Simulation summary

a Ga dangling bond (backed by two As and one O) with Si in place of the Ga near the interface of Al2O3 on Ga-terminated GaAs(001) (0.5 Å into the GaAs from interface 2, the lower cation-terminated (001) face of GaAs against Al2O3) was studied in hybrid DFT (HSE06) (remark: one site in one model; shallow levels aren't counted), where its preferred charge state in the p-type limit (Fermi level at the GaAs VBM) equals 1 e and its stable charge q at the GaAs conduction-band edge Fermi level position equals 0.00 e.